When HfTa<sub>4</sub>Ir<sub>5</sub> in P4/mmm is calculated with r²SCAN, the d<sub>NN</sub>(Ta–Ir) is 2.77 Å and the d<sub>NN</sub>(Hf–Ir) is 2.84 Å.
When Tb9Sb5O5 in P4/n is calculated with r²SCAN, the interband imaginary permittivity ε″ at 0.5 eV is 9.3, the interband imaginary permittivity ε″ at 0.75 eV is 2.6, the interband imaginary permittivity ε″ at 1 eV is 1.9, the interband imaginary permittivity ε″ at 1.25 eV is 1.7, the interband imaginary permittivity ε″ at 1.5 eV is 2.6 and the interband imaginary permittivity ε″ at 2 eV is 5.0.